DFT results

When GaP0.5As0.5 (alloy, F-43m) is measured, the smallest direct gap is 2.04 eV (polycrystal, 1e+17 carriers per cm³, 300 K, electroreflectance). Within PBE+D4, ordered GaP$_{0.5}$As$_{0.5}$ [P-4m2, No. 115] (constrained to the Al$_2$PAs lattice) is found to have a calculated minimum direct band gap of 1.084 eV.
PbBi$_2$TiO$_6$ [R3, No. 146] ((0001) in-plane biaxial strain of +1%) was studied in LDA+U (remark: doubtful), where its conduction-band effective mass equals 0.79 m₀.
LaScO3 [P3m1] was studied in DFT (PBE) (remark: doubtful: the cell is unstable against strain in DFT), where its elastic stiffness constant C$_{11}$ equals 181.7 GPa, its elastic stiffness constant C$_{12}$ equals 135.1 GPa, its elastic stiffness constant C$_{13}$ equals 63.70 GPa, its elastic stiffness constant C$_{33}$ equals 110.5 GPa and its elastic stiffness constant C$_{44}$ equals 54.19 GPa.
ordered PtS$_{0.5}$Se$_{1.5}$ [P-1, No. 2] was studied in r2SCAN+rVV10 (remark: doubtful: it includes the strain energy of another functional's geometry), where its E − E(Pm ordering) equals -0.831 meV/atom.
As measured, unstrained Fe3Pt (Cu3Au (L1_2) type, ordered, Pm-3m) has a saturation moment per atom of 2.2 μB (extrapolated to 0 K, magnetization). Within DFT (PBEsol), L12 Fe$_3$Pt [Pm-3m, No. 221] ((001) in-plane biaxial strain of +1.2%) is found to have a total magnetic moment per atom of 2.07 Bohr magnetons per atom.
Within r2SCAN meta-GGA, FeCoNi2 [Pmmm] (-3% biaxial strain in the (001) plane) is found to have a calculated electronic band gap of 0.00 eV.
Measurements on KAlSiO4 (P63) find a formation enthalpy of -2111.8 kJ/mol (kalsilite, 298 K). Within DFT-LDA, kalsilite (KAlSiO$_4$) [P6$_3$, No. 173] (remark: doubtful: it includes the strain energy of another functional's geometry) is found to have a formation enthalpy of -3.04 eV per atom.
Within TPSS, Ba$_2$LaSbO$_6$ [C2/m, No. 12] is found to have a calculated electronic band gap of 4.29 eV.
NaMg$_4$LaBi$_4$ [P2/m, No. 10] was studied in PBEsol+D3(BJ) (remark: doubtful: it includes the strain energy of another functional's geometry), where its formation enthalpy equals -0.46 eV per atom.
Within PBE0@PBE, BiInGa$_2$O$_6$ [R3, No. 146] (under +2.4% shear between [1-100] and [0001]) is found to have a calculated electronic band gap of 3.65 eV.
Within TPSS, La$_2$AgInSb$_4$ [P-4m2, No. 115] is found to have a N(E) within ~0.2 eV of E$_F$ of 0.413 states/eV per atom.
MgGeN$_2$ [P3m1, No. 156] was studied in DFT (PBEsol), where its mean atomic volume equals 12.0 Å^3/atom.